## GeTaS2 [P63/mmc], wavelength: 633, thickness: 10
r²SCAN, from the optical spectrum results
Drude plasma frequency: 4.25 eV

## SrAlSiH [P3m1]
perturbation theory (r²SCAN) results
ε_inf specified in the AMSET settings: 11.3

## CaTeO3 [Pnma]
r2SCAN results
mass density: 4.74 g/cc
formation energy with respect to competing phases: 31 meV atom⁻¹
E_coh: 4.68 eV per atom

## Ge3N4 [P31c]
r2SCAN results
mass density: 5.24 g/cc
formation energy with respect to competing phases: -155 meV atom⁻¹
E_coh: 4.56 eV per atom
measured: density 5.25 g/cm³ (α)

## YCCl [C2/m]
r²SCAN+rVV10 results
mass density: 3.83 g/cc
formation energy with respect to competing phases: 16 meV atom⁻¹
E_coh: 6.00 eV per atom
D(EF): 0.23 per eV per atom

## SrBe2N2 [I4/mcm]
r²SCAN+rVV10 results
mh* along the heaviest direction: 13.04 m₀
VB1–VB2 splitting at the VBM: 0.48 eV
smallest splitting between the lowest and next conduction bands near the conduction band minimum: 1.14 eV
closest approach in energy of the top valence band to the next lower band around the VBM: 0.08 eV
splitting between the spin-up and spin-down conduction band minima: 0.00 eV
magnitude of the exchange splitting of the valence band edge: 0.00 eV

## LuPtSn [F-43m]
r2SCAN results
E_f: -1.1 eV per atom

## Mg3Ga4Se4S5 [P-3m1]
r2SCAN results
clamped-ion permittivity ε∞ computed with the r2SCAN functional: 5.71

## La5LuF18 [P1]
r2SCAN results
atomic volume: 13 Å³ per atom

## Pb5Bi2 [R-3m]
r²SCAN+rVV10 results
magnetic moment: 0.0 μB/atom

## Cs4PdGa5 [I4mm]
r²SCAN, for the best-conducting or the mean polarisation results
lowest plasmon energy for the most conductive or the average polarisation: 7.99 eV

## RbTaO3 [Amm2]
r2SCAN results
clamped-ion permittivity ε∞ computed with the r2SCAN functional: 4.78